Formula  Space group  System  Theory  Remark  Result
H2O adsorbed on the Ru(10-15) surface  -  -  detailed balance with unit sticking on rev-vdW-DF2  this method missed its lab check on binding energies  log10(k_d/s⁻¹) for desorption at 200 °C 6.6; log10(k_d/s⁻¹) for desorption at 300 °C 8.0; log10(k_d/s⁻¹) for desorption at 400 °C 9.0
[Ca(OH)(H2O)6]⁺ dissolved in water  -  capped trigonal prismatic, singlet  ωB97M-V/SMD//B3LYP-D4 with no outer waters  -  bond order between calcium and coordinated OH⁻ from Wiberg analysis 0.08; lowest Ca–H2O bond order (Wiberg) 0.03; maximum calcium–water bond order (Wiberg) 0.06
sinoite (Si2ON2)  -  Li in an interstitial position (Li_{i})  r2SCAN  this charge state isn't settled  net atomic charge of Li from Bader analysis, defect charge state +1 0.92 e; net atomic charge of Li from Bader analysis, defect charge state -1 0.89 e; net atomic charge of Li from Bader analysis, defect charge state -3 0.90 e
gas-phase dissociative ionization e⁻ + AlMe(hfac) → Al(hfac) + CH3⁺ + 2 e⁻  -  hfac: hexafluoroacetylacetonato  ωB97M-V//ωB97X-D3(BJ)  not checked against measurements  thermodynamic threshold energy at 0 K 12.73 eV
In-Ga-Zn oxide (amorphous, 10:1:1 metal atomic ratio)  -  In atom (neighbours O at 2.06, 2.12, 2.13, 2.17 and 2.51 Å; nearest metal In at 3.12 Å; 2.24 Å from the defect) at an O vacancy (charge +2; the missing O was bonded to 4 In; nearest metals In at 2.2 Å, In at 2.5 Å, In at 2.6 Å, In at 2.6 Å and In at 3.7 Å)  HSE06 on r2SCAN geometries  such values missed their lab check, which had only other elements; a learned potential made the glass  C_Q(¹¹⁵In) 213 MHz; quadrupolar asymmetry parameter η_Q 0.48
the bcc W(001) / 4 atomic planes of rock-salt TiN(001) / bcc W(001) junction  -  listed from the bottom up, strained by up to 2.9%, close-packed rows parallel  r2SCAN  an idealized interface  interlayer separation, TiN to upper tungsten 1.98 Å; nearest-neighbor N-W distance (shortest) across the upper TiN/W interface 2.04 Å; nearest-neighbor Ti-W distance (shortest) across the upper TiN/W interface 2.91 Å
gas-phase electron-impact dissociative ionization TeCl(SH) + e⁻ → Cl⁺ + Te(SH) + 2e⁻  -  -  ωB97M-V//ωB97X-D3(BJ)  not checked against measurements  thermodynamic threshold energy at 0 K 15.56 eV
heavily doped Si (Fd-3m) with As substituting for 1.56% of the host atoms (7.7×10²⁰ cm⁻³)  -  periodic dopants in charge state q = 0, undoped lattice parameters from r2SCAN, w/o SOC  TASK on r2SCAN geometries  not checked against measurements  electron Fermi energy (E_F − E_c) with the donors replaced by host atoms and their electrons compensated by jellium 0.248 eV
V-doped t-ZrO2 (P42/nmc) with 12.5% of cation sites substituted and 3.12% of cation sites vacant for charge compensation  -  fully relaxed Zr27V4O64 supercell, one special quasi-random structure  PBEsol  the same calculation in r2SCAN+rVV10 missed its lab check; the tetragonal cell is distorted, and is tetragonal only on average  total energy difference with respect to the polar Pca2_1 polymorph -25.3 meV per formula unit
pristine (-111) facet of monoclinic-phase ZrO2  -  ordered monolayer of the amine C8H19N (R-NH2 → RNH2*, R = octyl), coverage 4.51 molecules nm⁻², 2 per surface cell  BEEF-vdW on rev-vdW-DF2 geometries  not checked against measurements  reaction energy per molecule relative to the uncoated surface and gas-phase molecules (negative = favorable) -1.05 eV
MoF5 adsorbed on the Mo(110) surface  -  -  detailed balance with unit sticking on rev-vdW-DF2  this method missed its lab check on binding energies; some starts fell apart, so it may be short-lived  log10(k_d/s⁻¹) for desorption at 200 °C -23.3; log10(k_d/s⁻¹) for desorption at 300 °C -16.0; log10(k_d/s⁻¹) for desorption at 400 °C -11.0
a-Ta2O5 (4.7 OH/nm²)  -  HfCl4 adsorbed on a full inhibitor layer of (dimethylamino)trimethylsilane (bound by SiMe3(NMe2) + H* → SiC3H9* + C2H7N; 3.9 per nm²), less one molecule per cell,, 1.27 nm² supercell, gas pressure 10 Pa  transition-state theory on ωB97M-V//r2SCAN+rVV10  not checked against measurements; one patch of a glass that a learned potential made; the slab has a lower form; with estimated vibrations  log₁₀ of the equilibrium fractional surface coverage of the undissociated molecule at 250 °C, reactions excluded -4.2
bare m-HfO2(-111) with adsorbed Cl2  -  non-dissociative adsorption, θ = 0.76 nm⁻²  RPBE-D3//r2SCAN+rVV10  not checked against measurements; at best metastable, as a reacted form is lower in r2SCAN+rVV10  electronic adsorption energy ΔE_ads, exothermic negative -0.53 eV
Zr  P6_3/mmc  substitutional Ru (Ru_{Zr})  r2SCAN  -  Ru magnetic moment 0.0 Bohr magnetons; V_rel -10.8 Å^3; shortest ruthenium-zirconium distance 2.65 Å
CoSi2  Fm-3m  free-standing [110] nanowire (d = 0.62 nm), 9 atoms per unit cell, composition Co3Si6  PBEsol on rescaled r2SCAN geometries  not checked against measurements  excess energy with respect to bulk at 0 K 1.134 eV/atom; energy relative to bulk, normalised to the nominal surface area (T = 0 K) 2.25 J m⁻²
m-HfO2(001) between two TaN(001) contacts  -  Ta atom (bonded to 6 N at 2.17 to 2.38 Å and 1 Ta at 2.82 Å; 4.3 Å into the electrode from the electrode's outer plane) in a stack  r2SCAN ΔSCF  atoms' shifts narrowly missed their lab check; one small model of the interface; the stack has a lower, rebuilt form  ΔBE (Ta 4f, Fermi-referenced solid minus vacuum-referenced TaF5 gas) -11.92 eV; ΔE_B(Ta 4f) relative to the mean line inside the electrode 0.02 eV
Ir_Ni in a-Ni50Zr50  -  averaged over the different sites  r2SCAN  not checked against measurements; a learned potential made the glass; only 2 sites gave a value  substitutional formation energy referenced to bulk Ir and bulk Ni -1.14 eV
free pair of neutral xenon and rhenium atoms  -  spin treatment: unrestricted, state: lowest found  scalar-relativistic r2SCAN  -  ⟨S²⟩ at 0.4 Å 0.76; ⟨S²⟩ at 0.45 Å 0.75; ⟨S²⟩ at 0.5 Å 0.75; ⟨S²⟩ at 0.6 Å 0.76; ⟨S²⟩ at 0.7 Å 3.76; ⟨S²⟩ at 0.8 Å 0.76
monoclinic P21/c ZrO2 with 6.25% cation-site Y doping and 1.56% of O sites vacant for charge compensation  -  in-plane cell vectors of the polar phase's (001) plane scaled by +3% biaxial strain, own orientation of lowest energy, one special quasi-random Zr30Y2O63 cell  HSE06 on r2SCAN+rVV10 geometries  not checked against measurements  theoretical band-gap energy (counting any defect levels) 5.14 eV
wurtzite Al0.75Sc0.25N containing 8.33 at.% gallium relative to total cations  -  (0001) thin film, in-plane biaxial strain -3%, one Al32Sc12Ga4N48 quasirandom supercell, homogeneous ferroelectric switching along the path through the planar h-BN-like configuration  r2SCAN  not checked against measurements  barrier height for polarization switching 555.7 meV per formula unit; relative energy of the reversed state (initial state = 0, dopants not redistributed) 5.6 meV per formula unit
gas-phase reaction [GaMe2(OtBu)]2 → 2 GaMe2(OtBu)  -  -  a collision-limit estimate on PBE0-D3(BJ)  not checked against measurements  upper-bound log10 k(p→∞) at 200 °C, with k in s⁻¹ 0.1; upper-bound log10 k(p→∞) at 300 °C, with k in s⁻¹ 3.7; upper-bound log10 k(p→∞) at 400 °C, with k in s⁻¹ 6.3
amorphous InGaZnO4  -  O atom (bonded to 1 In and 2 Ga at 1.84 to 2.16 Å), defect-free, quenched sample 6  LAK on r2SCAN geometries  such values missed their lab check; a learned potential made the glass  nuclear quadrupole coupling constant C_Q of ¹⁷O 3.62 MHz
wurtzite ZnO(0001), hydroxylated at 5.6 bridging OH per nm², with Cl substituted for 1.8 OH per nm²  -  surface area of 1.08 nm² per cell  RPBE//r2SCAN+rVV10  a rebuilt layer, which a real surface needn't reach; the polar slab has an unscreened field  shift of the vacuum level from the unmodified surface, relative to the potential deep in the slab 1.32 eV
amorphous In-Zn-O with In:Zn = 5:1  -  In atom (bonded to 5 O and 1 H; to 5 O without the defect; 2.10 Å from the defect) at interstitial H (charge -1; as H on metal; nearest metals In at 1.9 Å, In at 1.9 Å, In at 2.1 Å, In at 3.0 Å and In at 3.2 Å)  r2SCAN  such values missed their lab check, which had only other elements; a learned potential made the glass; usually not the lowest form at this charge  C_Q(¹¹⁵In) 181 MHz; quadrupolar asymmetry parameter η_Q 0.24